{"compound": "perovskite SrTiO3 with 2 Sr replaced by Ba in a supercell of 8 formula units", "system": "a single unstressed quasi-random cell", "method": "DFT-PBEsol", "remark": "not checked against measurements", "E_form from 0.75 perovskite-type SrTiO3 and 0.25 perovskite-type BaTiO3 [meV per formula unit]": 12.0}